orthorhombic NiTaGe (Pnma)
functional: DFT (r2SCAN)
density: 12.37 g/cm³
energy above competing phases: -77 meV/atom
cohesive energy: 5.95 eV/atom
states at Fermi level: 0.45 per eV per atom

orthorhombic BiBaCs (Pnma)
functional: DFT (r2SCAN)
density: 5.21 g/cm³
energy above competing phases: -52 meV/atom
cohesive energy: 2.59 eV/atom

Mo2C (Pn-3m)
functional: DFT (r2SCAN)
density: 7.54 g/cm³
energy above competing phases: 1147 meV/atom
states at Fermi level: 0.64 per eV per atom
measured: Mo2C (hexagonal, P63/mmc): density = 8.9 g/cm³

tetragonal ordered Ge0.25Si0.75 (P-4m2)
functional: r2SCAN+rVV10
density: 3.16 g/cm³
energy above competing phases: 7 meV/atom
cohesive energy: 4.62 eV/atom

monoclinic Bi2SrO4 (C2/m)
functional: DFT (r2SCAN)
density: 7.11 g/cm³
cohesive energy: 4.39 eV/atom
measured: density = 7.392 g/cm³ (from XRD lattice parameters)

orthorhombic WYN3 (Pnma)
functional: DFT (r2SCAN)
density: 7.04 g/cm³
energy above competing phases: -27 meV/atom
cohesive energy: 6.51 eV/atom

Cd2ZnBe7Te10 (P-4m2)
functional: r2SCAN+rVV10
density: 5.38 g/cm³
energy above competing phases: 37 meV/atom
cohesive energy: 3.27 eV/atom

LaGdTi2O7 (P21)
functional: r2SCAN+U
density: 6.15 g/cm³
energy above competing phases: -3 meV/atom

tetragonal KN3 (I4/mcm)
functional: DFT (r2SCAN)
density: 2.06 g/cm³
energy above competing phases: -30 meV/atom
cohesive energy: 4.00 eV/atom
measured: density = 2.04 g/cm³ (body-centred tetragonal)

hexagonal TaSc2B6 (P6/mmm)
functional: DFT (r2SCAN)
density: 6.44 g/cm³
energy above competing phases: 30 meV/atom
cohesive energy: 6.83 eV/atom
states at Fermi level: 0.17 per eV per atom

cubic ZnBe4Pt (F-43m)
functional: DFT (r2SCAN)
density: 8.48 g/cm³
energy above competing phases: 12 meV/atom
cohesive energy: 4.17 eV/atom
states at Fermi level: 0.14 per eV per atom

tetragonal trizinc diarsenide (Zn3As2) (I41/acd)
functional: r2SCAN+rVV10
density: 5.76 g/cm³
energy above competing phases: -45 meV/atom
cohesive energy: 2.43 eV/atom
measured: Zn3As2 (phase not stated): density = 5.528 g/cm³ (298 K)

orthorhombic BeMgS2 (Pca21)
functional: DFT (r2SCAN)
density: 2.23 g/cm³
energy above competing phases: 60 meV/atom
cohesive energy: 4.24 eV/atom

monoclinic IrInNa2S4 (P2/m)
functional: DFT (r2SCAN)
density: 5.16 g/cm³
cohesive energy: 3.90 eV/atom

LiYVWO6 (P42/n)
functional: r2SCAN+U
density: 6.53 g/cm³
energy above competing phases: 64 meV/atom

PtVB5As2P4O26 (P2)
functional: DFT (r2SCAN)
density: 3.60 g/cm³
energy above competing phases: 48 meV/atom
cohesive energy: 5.57 eV/atom

Zn5(CN2)4(OH)F (Imm2)
functional: r2SCAN+rVV10
density: 3.40 g/cm³
cohesive energy: 4.65 eV/atom

rhombohedral PbLi2TeO6 (R3)
functional: r2SCAN+rVV10
density: 6.84 g/cm³
energy above competing phases: -2 meV/atom
cohesive energy: 4.11 eV/atom

trigonal Ge2N3H (P-3)
functional: DFT (r2SCAN)
density: 3.60 g/cm³
cohesive energy: 4.25 eV/atom

orthorhombic Al6Ni5O14 (Cmmm)
functional: DFT (r2SCAN)
density: 4.82 g/cm³
energy above competing phases: 22 meV/atom
cohesive energy: 5.82 eV/atom

orthorhombic MgCsP7 (P212121)
functional: r2SCAN+rVV10
density: 2.53 g/cm³
energy above competing phases: 62 meV/atom
cohesive energy: 3.43 eV/atom

Ni2TeS3 (P4332)
functional: r2SCAN+rVV10
density: 5.18 g/cm³
energy above competing phases: 125 meV/atom
cohesive energy: 3.88 eV/atom
states at Fermi level: 0.43 per eV per atom

orthorhombic MnCd2RbCsTe4 (Ima2)
functional: r2SCAN+rVV10
density: 5.16 g/cm³
energy above competing phases: 17 meV/atom
cohesive energy: 2.83 eV/atom

FePd6 (C2/m)
functional: DFT (r2SCAN)
density: 11.26 g/cm³
energy above competing phases: 10 meV/atom
cohesive energy: 4.29 eV/atom
states at Fermi level: 0.74 per eV per atom